Simulation summary

Task: estimate the r²SCAN on HSE06 geometries result for the V_Zn-S_O complex in zinc monoxide (charge +1, spin 1/2, about C1 symmetry, nucleus: Zn with 3 O at 1.95 to 1.96 Å and 1 S at 2.42 Å, 2.42 Å from the atom with the most spin) (remark: the isotropic part lacks core polarization).
Answer: isotropic hyperfine coupling constant of ⁶⁷Zn -11.1 MHz and axial hyperfine parameter b(⁶⁷Zn) (where A∥ = a + 2b) 1.01 MHz